{"compound": "Cs₂YbIBrCl₂", "space_group": "I4mm, No. 107", "method": "r²SCAN+rVV10", "band centre from the valence band top (filled shells, I 5p) [eV]": -4.28, "electrons per atom (filled shells, Br 4p)": 5.6, "band centre from the valence band top (filled shells, Br 4p) [eV]": -4.78, "electrons per atom (filled shells, Cl 3p)": 5.5, "band centre from the valence band top (filled shells, Cl 3p) [eV]": -6.06}
{"compound": "Tl₂(SeH)Cl", "space_group": "P2₁/m, No. 11", "method": "r²SCAN+rVV10", "band centre from the valence band top (filled shells, Se 4p) [eV]": -2.26, "electrons per atom (filled shells, Cl 3p)": 5.4, "band centre from the valence band top (filled shells, Cl 3p) [eV]": -2.66}
{"compound": "AcH₂Br", "space_group": "P-3m1, No. 164", "method": "r²SCAN+rVV10", "band centre from the valence band top (filled shells, Br 4p) [eV]": -2.08}
{"compound": "Zn₂Si₂AsP₃", "space_group": "C2, No. 5", "method": "r2SCAN", "band centre from the valence band top (filled shells, As 4p) [eV]": -2.87, "electrons per atom (filled shells, P 3p)": 4.1, "band centre from the valence band top (filled shells, P 3p) [eV]": -3.27}
{"compound": "CsLaZnSe₃", "space_group": "Cmcm, No. 63", "method": "r²SCAN+rVV10", "band centre from the valence band top (filled shells, Zn 3d) [eV]": -6.15, "electrons per atom (filled shells, Se 4p)": 4.9, "band centre from the valence band top (filled shells, Se 4p) [eV]": -1.36}
{"compound": "AgAuAl2Te4", "space_group": "I-4", "method": "r²SCAN+rVV10", "band centre from the valence band top (filled shells, Te 5s) [eV]": -11.64, "electrons per atom (filled shells, Te 5p)": 4.5, "band centre from the valence band top (filled shells, Te 5p) [eV]": -3.05}
{"compound": "Cs2KGdI6", "space_group": "Fm-3m", "method": "r²SCAN+rVV10", "band centre from the valence band top (filled shells, Gd 4f) [eV]": -4.27, "electrons per atom (filled shells, I 5p)": 5.5, "band centre from the valence band top (filled shells, I 5p) [eV]": -1.04}
{"compound": "Hg₃InAsSCl₄", "space_group": "P6₃mc, No. 186", "method": "r²SCAN+rVV10", "band centre from the valence band top (filled shells, Cl 3p) [eV]": -2.47}